First-principles data

r2SCAN+U gives a substitutionally disordered alloy of CaZr0.625V0.375O3 (#62) an avg. NN spacing (V–O) of 1.97 Å and an avg. NN spacing (Zr–O) of 2.09 Å.

r²SCAN gives a random alloy of Sc0.938In0.062N (Fm-3m) an avg. NN spacing (Sc–N) of 2.25 Å and an avg. NN spacing (In–N) of 2.31 Å.

r2SCAN+U predicts that a substitutionally disordered alloy of In0.75V1.25O3 (#15) has an avg. NN spacing (V–O) of 2.05 Å and an avg. NN spacing (In–O) of 2.17 Å.

r²SCAN gives a random alloy of Ru0.75Fe0.25Al6 (Cmcm) an avg. NN spacing (Ru–Al) of 2.58 Å and an avg. NN spacing (Fe–Al) of 2.53 Å.

r2SCAN+U predicts that a substitutionally disordered alloy of Sr2V0.625Sn0.375O4 (#139) has an avg. NN spacing (V–O) of 1.94 Å and an avg. NN spacing (Sn–O) of 2.03 Å.

r²SCAN gives a substitutionally disordered alloy of Sc0.75Y0.25Ni4As2 (#136) an avg. NN spacing (Y–Ni) of 3.14 Å, an avg. NN spacing (Y–As) of 2.90 Å, an avg. NN spacing (Sc–Ni) of 3.13 Å and an avg. NN spacing (Sc–As) of 2.84 Å.

r2SCAN+rVV10 gives a substitutionally disordered alloy of Ir0.5Bi1.5Te3 (#166) an avg. NN spacing (Bi–Te) of 3.16 Å and an avg. NN spacing (Ir–Te) of 2.73 Å.

r2SCAN+U predicts that a substitutionally disordered alloy of Ca0.5Mn1.5SiO4 (#62) has an avg. NN spacing (Mn–O) of 2.23 Å and an avg. NN spacing (Ca–O) of 2.33 Å.

r²SCAN predicts that a substitutionally disordered alloy of Bi0.625Sc0.375VO4 (#141) has an avg. NN spacing (Sc–O) of 2.29 Å and an avg. NN spacing (Bi–O) of 2.43 Å.

r²SCAN predicts that a random alloy of In3Sc3WO12 (R-3) has an avg. NN spacing (In–O) of 2.19 Å and an avg. NN spacing (Sc–O) of 2.14 Å.

r2SCAN+rVV10 gives a substitutionally disordered alloy of ZnInAlTe4 (#82) an avg. NN spacing (In–Te) of 2.80 Å and an avg. NN spacing (Al–Te) of 2.64 Å.

r2SCAN+U gives a substitutionally disordered alloy of NiCu0.25Mn0.75F6 (#148) an avg. NN spacing (Mn–F) of 1.82 Å and an avg. NN spacing (Cu–F) of 1.88 Å.

r2SCAN+rVV10 predicts that a substitutionally disordered alloy of AgGa0.9In0.1Te2 (#122) has an avg. NN spacing (In–Te) of 2.79 Å and an avg. NN spacing (Ga–Te) of 2.63 Å.

r²SCAN predicts that a substitutionally disordered alloy of FeNiMnAl (#139) has an avg. NN spacing (Ni–Al) of 2.51 Å.

r2SCAN+rVV10 gives a substitutionally disordered alloy of AgInS1.25Te0.75 (#122) an avg. NN spacing (Ag–Te) of 2.79 Å, an avg. NN spacing (Ag–S) of 2.55 Å, an avg. NN spacing (In–Te) of 2.77 Å and an avg. NN spacing (In–S) of 2.50 Å.

r2SCAN+U predicts that a substitutionally disordered alloy of YAl0.375V0.625O3 (#62) has an avg. NN spacing (V–O) of 2.01 Å and an avg. NN spacing (Al–O) of 1.93 Å.

r2SCAN+U+rVV10 gives a substitutionally disordered alloy of VP0.75Mo0.25O5 (#85) an avg. NN spacing (Mo–O) of 1.75 Å and an avg. NN spacing (P–O) of 1.53 Å.

r²SCAN predicts that a substitutionally disordered alloy of AlSb0.067N0.933 (#186) has an avg. NN spacing (Al–N) of 1.92 Å and an avg. NN spacing (Al–Sb) of 2.42 Å.

r²SCAN gives a random alloy of Fe0.25Ni0.75Si (P213) a mean nearest-neighbour Fe–Fe distance of 2.77 Å, an avg. NN spacing (Fe–Ni) of 2.75 Å, an avg. NN spacing (Fe–Si) of 2.35 Å, a mean nearest-neighbour Ni–Ni distance of 2.72 Å and an avg. NN spacing (Ni–Si) of 2.39 Å.

r²SCAN predicts that a substitutionally disordered alloy of Ag0.375Cu0.625GaSe2 (#122) has an avg. NN spacing (Cu–Se) of 2.43 Å and an avg. NN spacing (Ag–Se) of 2.61 Å.

r²SCAN gives a substitutionally disordered alloy of V0.25Ti0.75O2 (#61) an avg. NN spacing (Ti–O) of 1.96 Å and an avg. NN spacing (V–O) of 1.94 Å.

r2SCAN+rVV10 gives a random alloy of In0.369Ga0.631P (F-43m) an avg. NN spacing (In–P) of 2.52 Å and an avg. NN spacing (Ga–P) of 2.37 Å.

r²SCAN gives a substitutionally disordered alloy of Sr0.9Ca0.1MoO4 (#88) an avg. NN spacing (Ca–O) of 2.51 Å and an avg. NN spacing (Sr–O) of 2.59 Å.

r2SCAN+rVV10 gives a substitutionally disordered alloy of AgInSe1.5Te0.5 (#122) an avg. NN spacing (Ag–Te) of 2.77 Å, an avg. NN spacing (Ag–Se) of 2.64 Å, an avg. NN spacing (In–Te) of 2.78 Å and an avg. NN spacing (In–Se) of 2.61 Å.